Calculated properties

## YSn3 on GaAs(001)
DFT-r2SCAN results
interface energy: 0.01 J/m²

## Ir3Zr gate on a-Al2O3
DFT-r2SCAN results
remark: a learned potential made the glass
work function of the parted electrode: 3.940 eV
unrelaxed work of separation: 2.346 J/m²